Calculated properties

* substitutional Sb on the Ni site in amorphous Ni60Nb40, site average: PBEsol on r2SCAN geometries (remark: the same calculation in r2SCAN missed its lab check; a learned potential made the glass; only 2 sites gave a value; sites were chosen for an easy hop of the host's atom) relative activation energy for vacancy hopping vs Ni (barrier difference less binding) -0.64 eV
* substitutional Sn on the Ni site in amorphous Ni60Nb40, site average: PBEsol on r2SCAN geometries (remark: the same calculation in r2SCAN missed its lab check; a learned potential made the glass; only 1 site gave a value; sites were chosen for an easy hop of the host's atom) relative activation energy for vacancy hopping vs Ni (barrier difference less binding) -0.37 eV